First-principles data

When the barium europium titanium oxide Ba3EuTi4O10 in I4/mmm, No. 139 is calculated with HSE (remark: doubtful: it includes the strain energy of another functional's geometry), the enthalpy of mixing ΔH_mix from the P4/mmm end members Ba2Ti2O5 and Eu2Ti2O5 is 4.267 meV/atom.